Simulation summary

The boron-hydrogen pair (B_C–H_i) in 4H-SiC (4H polytype, charge -1, spin 1/2, on the quasi-cubic site of C, about Cs symmetry, nucleus: C with 4 Si at 1.87 to 1.88 Å, 3.45 Å from the atom with the most spin) was studied in HSE06 (remark: this charge is never the stable one), where its isotropic ¹³C hyperfine coupling a equals 44.8 MHz, its axial ¹³C hyperfine coupling b (A∥ = a + 2b) equals 1.73 MHz, its net spin on the atom (in its Voronoi cell) equals 0.025 electrons, its net s spin on the atom (in its PAW sphere) equals 0.006 electrons and its net p spin on the atom (in its PAW sphere) equals 0.010 electrons. HN(CH3)2 adsorbate on the silicon-terminated (111) face of TiSi2 in the C54 structure was studied in optB88-vdW//rev-vdW-DF2 (remark: the same calculation in rev-vdW-DF2 missed its lab check), where its adsorption energy (negative if bound) equals -1.00 eV and its formation energy (against CH4(g), NH3(g) and H2(g)) equals 0.88 eV. Within r2SCAN+rVV10, Ca-doped monoclinic HfO2 (P21/c) with Ca on 6.25% of cation sites and charge-compensating vacancies on 3.12% of O sites (film constrained in plane to the (001) net of the polar phase, biaxially strained by 0%, own lowest-energy orientation, alloy modeled by one Hf30Ca2O62 SQS) is found to have a mean Born effective charge of Ca of 2.52 e, a mean Born effective charge of Hf of 5.07 e and a mean Born effective charge of O of -2.53 e. Within BEEF-vdW on rescaled rev-vdW-DF2 geometries, a single nitrogen solute atom on a substitutional site 0.7 Å below the (111) surface of molybdenum (N shifts off the site during geometry optimization) (remark: the same calculation in rev-vdW-DF2 missed its lab check on pure metals) is found to have a substitution energy (N taken from gaseous NH3 minus 3/2 H2, Mo returned to solid Mo) of 0.89 eV and a segregation energy (from the like site 5.2 Å deep, negative if this site is favored) of -1.82 eV.